Simulation summary

* chalcopyrite CuAlTe2(110) with an orthorhombic ScAlN2(110) [wurtzite (10-10)] overlayer: r2SCAN+rVV10 with HSE06 band edges valence band offset ΔEv (positive if lower in CuAlTe2) -1.75 eV, conduction band offset ΔEc (positive if lower in CuAlTe2) 0.347 eV
* face-centered cubic Au(110)/cubic Rb2O(110) stack, coincidence cell 3: r2SCAN+rVV10 minimum atom–atom distance between film and substrate 2.00 angstrom, interface dipole potential step ΔV 2.62 eV